| formula | space group | method | remark | net spin moment [μB/atom] |
|---|---|---|---|---|
| K2MgTe2 | P-4m2, #115 | r²SCAN+rVV10 | - | 0.00 |
| W2Co3Si | P63/mmc, #194 | DFT-r2SCAN | the magnetic order is undecided | 0.14 |
| Sr3Rh2Bi3 | Cmcm, #63 | r²SCAN+rVV10 | - | 0.00 |
| fcc La | Fm-3m | r²SCAN+rVV10 | - | 0.00 |
| Sr3TiO5 | P4/ncc | DFT-r2SCAN | - | 0.00 |
| Ti5NiCd2 | P4mm | DFT-r2SCAN | - | 0.00 |
| RbTaNb12O33 | Pmmm, #47 | DFT-r2SCAN | - | 0.00 |
| NaB13C2 | Imma, #74 | DFT-r2SCAN | - | 0.00 |
| Cs2S | R-3m, #166 | r²SCAN+rVV10 | - | 0.00 |
| AgIn8GaAl6O24 | Amm2, #38 | r²SCANh | - | 0.00 |
| PbSnP4N8 | Cm, #8 | r²SCAN+rVV10 | - | 0.00 |
| LaB3N4 | P-62c | DFT-r2SCAN | - | 0.00 |